With PET-MAD-S 1.6 (machine-learned potential), we obtain for a neutral Hf vacancy (site 2 of 2) in Hf2WIrO8 (Cmm2) (24-atom cell, from the pure elements) a defect formation energy of 7.91 eV.
With r2SCAN+D3(BJ), we obtain for SnNbTe3Se (#6) a density of states within about 0.4 eV of the Fermi level of 0.392 states/eV per atom.
With DFT-PBEsol, we obtain for ordered Sn0.125Ge0.25Si0.625 (#121) a hole mass (harmonic mean over directions) of 0.148 m_e and a median energy of the optical transitions of 3.387 eV.
With HSEsol, we obtain for substitutional Al on the Ge site (next to 6 Fe and 3 Ta) in FeTaGe (#189) (16.7% Al-doped) a spin polarisation near the Fermi level of 5.69 % and a largest spin moment on one atom of 2.812 μB.
Calculations on a neutral O-site vacancy (site 4 of 9) in yttrium aluminum monoclinic (Y4Al2O9) (#14) (supercell size: 60 atoms, reference: pure elements) with DFT-r2SCAN yield a defect formation energy of 6.57 eV.
With BEEF-vdW, we obtain for Al4Y5La (#123) (remark: doubtful: it includes the strain energy of another functional's geometry) an energy of formation of -0.34 eV per atom.
Calculations on Ir2Cr (001) (#63) (film thickness 6.4 Å) with r2SCAN+rVV10 yield a density of states within about 0.2 eV of the Fermi level of 0.844 states/eV per atom.
Calculations on SrBa2S3 (#164) with DFT (LDA) yield a hole mass (harmonic mean over directions) of 0.534 m_e.